First-principles data

## Mo(cyclo[CCHCHCHCHCH]) adsorbed on Mo(110)
rev-vdW-DF2 results
shortest bond from adsorbate Mo to surface Mo: 2.44 Å
shortest bond from adsorbate C to surface Mo: 2.16 Å
Mo-C bond length within the adsorbate: 2.13 Å
longest C-C bond length within the adsorbate: 1.47 Å

## Mo2N(001) slab (β phase, Mo/N termination) with MoOBr adsorbed
rev-vdW-DF2 results
shortest bond from adsorbate Mo to surface Mo: 2.63 Å
shortest bond from adsorbate Br to surface Mo: 2.69 Å
shortest bond from adsorbate O to surface Mo: 2.03 Å
Mo-Br bond length within the adsorbate: 2.53 Å
Mo-O bond length within the adsorbate: 1.81 Å